Simulation summary

| Crystal | Symmetry | System | Functional | Remark | Substitution energy [eV] |
|---|---|---|---|---|---|
| TaNb5AsP5 | P1 | Te substituting for As, 1 in 4 | r²SCAN+SOC | doubtful: it includes the strain energy of another functional's geometry | 1.5 |
| monoclinic Hg1 Se3 Zn2 | Cc | selenium-site sulfur (site 2 of 3), 1 out of 18 | MACE-MPA-0 (machine-learned potential) | - | 0.0 |
| hexagonal Si1 Sn3 Zr5 | P63/mcm | tin-site arsenic, 1 out of 12 | r2SCAN | - | -0.9 |
| orthorhombic Cu2 Fe1 S4 Si1 | Pmn21 | silicon-site germanium, 1 out of 4 | BEEF-vdW | doubtful: it includes the strain energy of another functional's geometry | 0.8 |
| tetragonal Ir3 Zn1 | I4/mmm | zinc-site gallium, 1 out of 8 | SOGGA | doubtful: it includes the strain energy of another functional's geometry | -0.5 |
| monoclinic I5 Nb1 | P21/c | iodine-site selenium (site 2 of 5), 1 out of 20 | HSE06+D3(BJ) | - | 1.5 |
| cubic Ba2 Cd1 O6 Po1 | Fm-3m | oxygen-site chlorine, 1 out of 24 | HSE06 | doubtful | 1.5 |
| cubic Al1 Nb6 W1 | Pm-3 | aluminum-site gallium, 1 out of 4 | PBEsol | - | -0.2 |